Tl3AcU2Te6 (C2/m); r2SCAN+rVV10; absolute local spin moment on U including SOC 2.63 μB
triclinic YbPd(CO$_3$)$_2$ (P-1, triclinic); r²SCAN; absolute local spin moment on Yb including SOC 0.44 μB; absolute local spin moment on Pd including SOC 0.02 μB; net spin moment with SOC 0.48 μB per formula unit
Na₂TlPuI₆ (R3, no. 146); r2SCAN+rVV10; absolute local spin moment on Pu including SOC 4.76 μB; net spin moment with SOC 4.87 μB per formula unit
tetragonal Ca$_2$VPt$_4$Ge$_3$ (P-4m2, tetragonal); r²SCAN; absolute local spin moment on V including SOC 1.63 μB
monoclinic Na$_3$CeNp$_2$N$_6$ (C2/m, monoclinic); r²SCAN; absolute local spin moment on Np including SOC 1.28 μB
orthorhombic TlU$_2$Se$_6$ (Immm, orthorhombic); r2SCAN+rVV10; absolute local spin moment on U including SOC 1.80 μB
monoclinic AgSb$_2$O$_6$ (C2/m, monoclinic); r²SCAN; absolute local spin moment on Ag including SOC 0.46 μB
monoclinic Li$_4$Mn$_3$Sn(PO$_4$)$_4$ (Pm, monoclinic); r2SCAN+U; absolute local spin moment on Mn including SOC 4.22 μB; net spin moment with SOC 5.00 μB per formula unit
tetragonal NiPt$_4$Cu (P4/mmm, tetragonal); r²SCAN; absolute local spin moment on Ni including SOC 1.05 μB; net spin moment with SOC 1.79 μB per formula unit
Y2Sc2BiP (I4mm); r²SCAN; absolute local spin moment on Sc including SOC 0.41 μB
triclinic Rb$_2$LiNp$_3$S$_8$ (P1, triclinic); r2SCAN+rVV10; absolute local spin moment on S including SOC 0.10 μB; net spin moment with SOC 7.62 μB per formula unit
tetragonal Rb$_2$CrSnBr$_6$ (I4/mmm, tetragonal); r2SCAN+U+rVV10; absolute local spin moment on Cr including SOC 3.59 μB